Calculated properties

compound  symmetry  case  method  remark  result  observed
Sr$_3$MgO (strontium magnesium oxide)  Pm-3m, cubic  -  r2SCAN  -  e-ph coupling constant 0.318; electron mean free path at room temperature 5.849 nm  -
ordered AlAs$_{0.2}$Sb$_{0.8}$  I-4, tetragonal  pressure: 1.5 GPa  HSE06  -  calculated bandgap 1.77 eV  -
Mg$_5$ZnO$_6$ (magnesium zinc oxide)  P4/mmm, tetragonal  pressure: 4.5 GPa  r2SCAN  -  volume per atom 9.1 Å³/atom  -
CsAsN$_2$  Fd-3m, cubic  -  TASK  doubtful  directional harmonic mean hole mass ⟨1/m$_h$*⟩⁻¹ 0.981 m_0  -
Ba$_2$Zn$_2$O$_2$SeTe  P3m1, trigonal  -  r²SCAN+D3(BJ)  -  wavenumber of the lowest-lying optical phonon at the Brillouin zone centre (negative if imaginary) 44.92 cm-1; mean electronic dielectric constant ε$_∞$ 5.274; direction-averaged n(0) 2.296  -
intermetallic Pt$_2$PdSn  P4/mmm, tetragonal  -  PBEsol  -  ρ$_{ph}$(300 K) in the ab plane 27.72 μΩ-cm; phonon resistivity ρ$_{ph}$ parallel to c at room temperature 37.31 μΩ-cm; e-ph coupling constant 0.130; electron mean free path at room temperature 14.82 nm  -
CN  Pnnm  +1% uniaxial strain along [010], other dimensions held  PBEsol  -  strain energy 1.002 meV/atom; uniaxial tensile stress (negative in compression) 5.127 GPa  -
intermetallic LaPdCuZn  R3m, rhombohedral  -3.6% (11-20) biaxial strain, out-of-plane dimension fixed  PET-OMat-S (machine-learned potential)  without LO-TO splitting  highest Γ-point phonon frequency 222 cm-1  -
Cu$_3$AlS$_4$ (copper aluminum sulfide)  I-42m, tetragonal  -  PBEsol  -  wavenumber of the lowest-lying optical phonon at the Brillouin zone centre (negative if imaginary) 93.10 cm-1  -
ZnZrF$_6$ (zinc hexafluorozirconate)  R-3, rhombohedral  uniaxial ε_[0001] = +1.6%, ε$_⊥$ = 0  ωB97X  -  calculated E$_g$^dir 14.20 eV  -
orthorhombic tin monosulfide  Pnma, orthorhombic  -  WC  -  calculated E$_g$^dir 1.141 eV  smallest direct gap 1.3 eV (orthorhombic, approximate)
ZrIr2Pd  P4/mmm  on the lattice of ZrIr2Ni  BEEF-vdW  -  average DOS within approximately ±0.2 eV of the Fermi level 0.665 states/eV per atom; average Fermi velocity 4.836 10⁵ m/s; intraband plasma frequency ω$_p$ (isotropic average) 5.674 eV; basal-plane Drude plasma energy ħω_p 5.920 eV; Drude plasma frequency for light polarized along c 5.145 eV; bulk resistivity × MFP, directional mean 8.854 10⁻¹⁶ Ω m²  -